First-principles data

[hybrid DFT (HSE06)] SrSnF4 in P4/nmm, (102) surface, ending in F over F and F, from the bulk band edges: conduction band minimum below the vacuum level = 2.58 eV
[DFT (r2SCAN)] SrPt0.5Cu1.5Sb2 in P4/nmm, #129, randomly mixed alloy (remark: The cell didn't keep the structure that is given, since the atoms of one kind of site moved 0.24 Å together, so its values are those of a distorted form): formation energy from the elements = -0.58 eV per atom